Q: What does r2SCAN+rVV10 give for tetragonal hafnium copper antimonide HfCuSb2(211) (space group I-42d) (remark: perhaps lowered by a distortion)?
A: The surface formation energy is 0.17 J/m².

Task: estimate the r²SCAN result for trigonal silver scandium sulfide AgScS2(10-10) (space group P3m1) (remark: may be polar).
Answer: surface formation energy 0.64 J/m²

Q: What does r²SCAN give for orthorhombic hafnium zinc oxide Hf3ZnO(150) (space group Cmcm)?
A: The surface formation energy is 1.83 J/m².

Task: estimate the r2SCAN+rVV10 result for Bi-I(01-12).
Answer: surface formation energy 0.42 J/m²
Experimentally, Bi (phase not stated) has a mean surface energy of 0.5 J/m² (513 K).

Q: What does r²SCAN give for tetragonal mercury gallium selenide Hg5Ga2Se8(001) (space group I-4m2) (remark: may be polar)?
A: The surface formation energy is 0.79 J/m².

Task: estimate the r²SCAN result for the (10-10) surface of Ca3V2O8 (space group R-3c) (remark: perhaps lowered by a distortion).
Answer: surface formation energy 0.96 J/m²

Task: estimate the r²SCAN result for hexagonal indium zirconium nitride InZr4N3(10-10) (space group P63/mmc).
Answer: surface formation energy 1.81 J/m²

Q: What does r²SCAN give for the (11-21) surface of ScRu3Be2Al6 (space group P6/mmm)?
A: The surface formation energy is 1.92 J/m².

Task: estimate the r²SCAN result for monoclinic scandium gallium telluride Sc2GaTe(001) (space group P21/m).
Answer: surface formation energy 0.54 J/m²

Q: What does r2SCAN+rVV10 give for the (100) surface of Sr4As2Te (space group I-42d)?
A: The surface formation energy is 0.73 J/m².

Task: estimate the r2SCAN+rVV10 result for rhombohedral zirconium aluminum carbide ZrAl8C7(0001) (space group R-3m).
Answer: surface formation energy 1.39 J/m²

Q: What does r²SCAN give for orthorhombic intermetallic La2Os(001) (space group Pnma)?
A: The surface formation energy is 0.73 J/m².

Q: What does r²SCAN give for Cr2AlC MAX phase(10-11)?
A: The surface formation energy is 2.11 J/m².

Task: estimate the r²SCAN result for tetragonal samarium technetium germanide SmTc2Ge2(001) (space group I4/mmm).
Answer: surface formation energy 1.46 J/m²

Task: estimate the r²SCAN result for orthorhombic LiAl2TaW2N6(010) (space group Cmcm).
Answer: surface formation energy 2.63 J/m²

Q: What does r2SCAN+rVV10 give for the (111) surface of Os2WAl (space group Fm-3m)?
A: The surface formation energy is 2.80 J/m².

Task: estimate the r²SCAN result for the (10-1) surface of Ti6O7N3 (space group Cm).
Answer: surface formation energy 1.14 J/m²

Task: estimate the r²SCAN result for monoclinic intermetallic BaAcCu4(001) (space group C2/m).
Answer: surface formation energy 0.56 J/m²

Q: What does r2SCAN+rVV10 give for monoclinic cobalt copper gallium germanide Co4CuGa9Ge2(001) (space group P2) (no spin)?
A: The surface formation energy is 1.34 J/m².

Task: estimate the GGA-PBEsol result for orthorhombic vanadium zinc nitride V2ZnN(001) (space group Cmcm).
Answer: surface formation energy 1.95 J/m²

Q: What does r²SCAN give for the (111) surface of BaLa2O4 (space group Fd-3m) (remark: perhaps lowered by a distortion)?
A: The surface formation energy is 0.87 J/m².

Task: estimate the r²SCAN result for monoclinic Hf5O2N5(001) (space group C2/m).
Answer: surface formation energy 1.62 J/m²

Task: estimate the r2SCAN+rVV10 result for orthorhombic rubidium rhenium oxide RbReO4(001) (space group Pnma).
Answer: surface formation energy 0.25 J/m²

Q: What does r²SCAN give for η-carbide W3Ni3C(311) (no spin)?
A: The surface formation energy is 3.04 J/m².